Simulation summary

[transition-state theory on HSE06-D3(BJ)//r2SCAN+rVV10] H-passivated Si(001)-(2×1) with nonrebonded SB step edges, reaction PH3(g) + H* → PH2* + H2(g) (exchange with a surface group; the two bonds swap partners) at a surface Si atom at a step's edge, 4.73 nm² simulation cell (remark: not checked against measurements): log₁₀ of the rate of crossing the barrier from the gas, per free site, in s⁻¹, at p = 1 Torr and T = 400 °C = -11.7, log₁₀ of the rate of crossing the barrier from the gas, per free site, in s⁻¹, at p = 1 Torr and T = 600 °C = -8.4, log₁₀ of the rate of crossing the barrier from the gas, per free site, in s⁻¹, at p = 1 Torr and T = 800 °C = -6.2, log₁₀ of the rate of crossing the barrier from the gas, per free site, in s⁻¹, at p = 1 Torr and T = 1000 °C = -4.7, log10(k/s⁻¹) from the adsorbed state at 400 °C = -4.8, log10(k/s⁻¹) from the adsorbed state at 600 °C = -1.2